First-principles data

SrCu (I4/mmm, tetragonal) | HSE06 | computed electronic band gap 0.0 eV
MnRu3Al2 (P4/mmm, tetragonal), on the lattice of MnCo3Al2 | PBEsol+DMFT | largest screened d-shell local moment in the paramagnetic phase 1.776 μ_B | largest instantaneous d-shell moment m_inst 2.505 μ_B
SnPbGe2 (Cm, monoclinic) | PBEsol | mean atomic volume 30 Å^3/atom
HfMoCN (R3m, rhombohedral) | AM05 | mean atomic volume 11 Å^3/atom